Compound  Space group  Case  Method  Remark  Result  experiment
SnGeSi  P3m1  neutral Ge vacancy (next to 1 Ge and 3 Sn), 36-atom cell, from the pure elements  MACE-MPA-0 (machine-learned potential)  -  energy of formation 0.8 eV  -
cadmium monosulfide  P63mc  -  WC  -  heat of formation -0.6 eV atom⁻¹  CdS (α (hexagonal), P63mc): formation enthalpy -162 kJ/mol, or -0.84 eV/atom (298 K)
zinc-blende cadmium monoxide  -  (110) face, film 10.8 angstroms in thickness  HSE06  -  electron affinity χ 5.1 eV  -
WReO6  P4/mmm  -  PBEsol  -  average DOS within approximately ±0.4 eV of the Fermi level 0.171 states/eV per atom  -
MoSSe  P63mc  free-standing 2D crystal, 1-layer-thick film  LDA  doubtful  ionization energy 5.5 eV  -
rutile MoO2  P42/mnm  (100) surface, 4.7 Å film  PBE  -  average nearest-neighbor distance ⟨dNN⟩ 1.911 angstrom; distance between the top and bottom atomic planes of the slab 4.308 angstrom; minimum interatomic distance 1.904 angstrom  -
δ′-NbN  P63/mmc  (10-10) surface, 5.1 Å film  PBEsol  -  average DOS within approximately ±0.2 eV of the Fermi level 0.783 states/eV per atom  -
Ba3CdF8  Pm  neutral vacant Ba site (Va_{Ba}) (site 1 of 3), 24-atom supercell  r2SCAN  -  total magnetic moment per cell 2 μ_B; maximum local spin moment 0.449 μ_B  -
KNaTe  Pnma  neutral vacant Te site (Va_{Te}), 24-atom host supercell, chemical potentials taken from the elemental phases  MACE-MPA-0 (machine-learned potential)  -  energy of formation 3.5 eV  -
TiSiC2  P63mc  (11-20) face, film 4.8 angstroms in thickness  optB88-vdW  -  electron affinity χ 4.3 eV  -
WIr3O8  Cmmm  neutral vacant O site (Va_{O}) (site 1 of 3), 24-atom supercell  PBE  -  avg. 1NN radial relaxation around the defect (+ outward, − inward) -0.130 angstrom; maximum atomic displacement in the host lattice 0.181 angstrom  -
ordered InGa0.5Al0.5O3  R3  Cd-on-Al substitution (Cd_{Al}), substituted fraction x = 1/4  PBE  -  energy of substitution 6.6 eV  -
La2HfTiO7  Imma  -  rSCAN  doubtful: it includes the strain energy of another functional's geometry  enthalpy of mixing ΔH_mix from the Fd-3m end members La2Ti2O7 and La2Hf2O7 1.829 meV/atom  -
TiNbAlC  P-6m2  Sn-on-Al substitution (Sn_{Al}) (next to 6 Al and 6 Nb), substituted fraction x = 1/8  r2SCAN  -  a-axis length 3.074 angstrom; unit cell dimension c 13.96 angstrom; avg. dopant–NN distance (12 neighbors) 2.994 angstrom; per-atom volume change ΔV/V0 0.904 %  -
osmium diselenide  Pnnm  (010) face, film 14.9 angstroms in thickness  r2SCAN  doubtful: it includes the strain energy of another functional's geometry  surface energy per unit area 1.3 J m⁻²  -
In3Ga3As5Sb  P3m1  -  HSE06  -  calculated highest occupied to lowest unoccupied eigenvalue gap 0.000 eV  -
Sn2S3Se  Pm  sheet, 4 layers  LDA  doubtful: it includes the strain energy of another functional's geometry  cleavage energy Ecl 0.2 J m⁻²  -
Fe2Ni3  C2/m  (100) face, film 10.7 angstroms in thickness  PBEsol  -  work function 4.4 eV  -
cubic KSF  Fm-3m  neutral vacant K site (Va_{K}), 36-atom host supercell, chemical potentials taken from the elemental phases  PBE+D3  doubtful: it includes the strain energy of another functional's geometry  energy of formation 7.4 eV  -
LiNbO2  P63/mmc  neutral H interstitial, under +1% of biaxial strain in the (0001) plane, 32-atom cell, from the pure elements  TPSS  doubtful: it includes the strain energy of another functional's geometry  energy of formation 2.4 eV  -
CrVO4-type InPO4  Cmcm  -  PBEsol  -  maximum phonon frequency at Γ (simulation cell) 1127 cm-1  -
V2CoNiSi2  P-4m2  Ta-on-vanadium substitution (Ta_{V}), substituted fraction x = 1/8  PET-OMat-S (machine-learned potential)  -  energy of substitution 0.0 eV  -
Cu2MnNiAs2  P21/m  Sb substituting for As (9-fold site), 12.5% Sb  PBE  -  a-axis length 6.523 angstrom; lattice constant b 3.686 angstrom; unit cell dimension c 7.402 angstrom; avg. dopant–NN distance (9 neighbors) 2.672 angstrom; per-atom volume change ΔV/V0 1.736 %  -
GeSb2Se4  R3m  In substituting for Ge, 1 in 4  rev-vdW-DF2  -  a-axis length 4.039 angstrom; unit cell dimension c 38.84 angstrom; avg. dopant–NN distance (3 neighbors) 2.746 angstrom; per-atom volume change ΔV/V0 0.626 %  -